Calculated properties

PBE gives YHF in F-43m (8 GPa) a volume of 12.2 Å³ per atom.
PBE+D3(BJ) gives 2H-WSe2 in P63/mmc (+1.6% uniaxial strain along [1-100], other dimensions held) an average nearest-neighbor distance ⟨dNN⟩ of 2.536 angstrom, a shortest W–neighbor distance in the first coordination shell of 2.536 angstrom and a longest W bond length in the first coordination shell of 2.546 angstrom.
HSE06@PBE predicts that an ultrathin sheet of HfSn₂S₅Se (biaxially strained in plane by -0.75%) has a calculated E_gap of 1.52 eV.
PBE predicts that Ge₃Sn in R3m has a volume of 27.0 Å³ per atom.